First-principles data

Crystal  Symmetry  System  Method  Result
Sc6AlSn  P4/mmm  neutral Al-on-Sn antisite, 32-atom cell  BLYP  electronic DOS in a window of about ±0.4 eV centered on the Fermi energy 1.424 states/eV per atom
Zr4O  #221  neutral zirconium vacancy (V_Zr) (14-fold site), 40-site supercell  PBEsol  electronic DOS in a window of about ±0.4 eV centered on the Fermi energy 0.837 states/eV per atom
Fe6PtPdNi4  #99  silver incorporated on the nickel sublattice (Ag_Ni) (site 1 of 4), 12.5% Ag-doped  optB86b-vdW  electronic DOS in a window of about ±0.4 eV centered on the Fermi energy 0.828 states/eV per atom; spin polarization near EF -47.56 %; total spin moment ms of the cell 37.96 μB; maximum site-projected spin moment 2.718 μB
AgSeO3  -  neutral O vacancy (3-fold site) in a sheet, 20-atom cell  HSE06  electronic DOS in a window of about ±0.4 eV centered on the Fermi energy 0.251 states/eV per atom
Ni9SiSb2  #123  neutral antimony vacancy (V_Sb), 48-site supercell  r2SCAN  electronic DOS in a window of about ±0.4 eV centered on the Fermi energy 0.711 states/eV per atom
TaPtS2Se2  #156  niobium incorporated on the tantalum sublattice (Nb_Ta), 1/4 substitution  r2SCAN+rVV10  electronic DOS in a window of about ±0.4 eV centered on the Fermi energy 0.301 states/eV per atom
Cs2TaBrI5  #107  tellurium incorporated on the bromine sublattice (Te_Br), 1/4 substitution  LDA  electronic DOS in a window of about ±0.4 eV centered on the Fermi energy 0.656 states/eV per atom
Ag7Cu2  #12  neutral copper on the silver site (Cu_Ag) (site 2 of 4), 36-site supercell  HSE06  electronic DOS in a window of about ±0.4 eV centered on the Fermi energy 0.231 states/eV per atom
MgCd5Y3Ag3  #44  -  r2SCAN  electronic DOS in a window of about ±0.4 eV centered on the Fermi energy 0.405 states/eV per atom; modulus of rigidity (Hill average) 24.62 GPa; VRH-averaged elastic modulus E 66.03 GPa; enthalpy of mixing ΔH_mix from the F-43m end members Mg2YAg and Cd2YAg 5.908 meV/atom; VRH Poisson's ratio 0.341; polycrystalline longitudinal sound velocity 3.683 km s⁻¹
In2GeGa2Te5  #8  -  LDA  electronic DOS in a window of about ±0.4 eV centered on the Fermi energy 0.363 states/eV per atom
Nb4Ni3PtSi8  #121  -  PBEsol  electronic DOS in a window of about ±0.4 eV centered on the Fermi energy 0.549 states/eV per atom; enthalpy of mixing ΔH_mix from the P4/nmm end members NbNiSi2 and NbPtSi2 -6.147 meV/atom
TiNb2C2  #15  silicon incorporated on the carbon sublattice (Si_C), 1/12 substitution  rev-vdW-DF2  electronic DOS in a window of about ±0.4 eV centered on the Fermi energy 0.548 states/eV per atom